First-principles data

r2SCAN gives Ti3P2S3 [P-62m] (remark: doubtful: it includes the strain energy of another functional's geometry) a formation energy of -1.02 eV per atom. SevenNet-l3i5+D3(BJ) (machine-learned potential) predicts that Sc2YAlO6 [R32] has a V/N of 11.9 A^3/atom. LDA predicts that a free-standing 2D crystal of WNbTe4 (+3% uniaxial strain along a shortest lattice vector, other dimensions held) has a calculated band gap of 0.00 eV. PBE predicts that Re3B [Cmcm] (at 4 GPa) has a largest Re–ligand distance in the first coordination shell of 2.241 Å and a relative volume change of -1.051 %.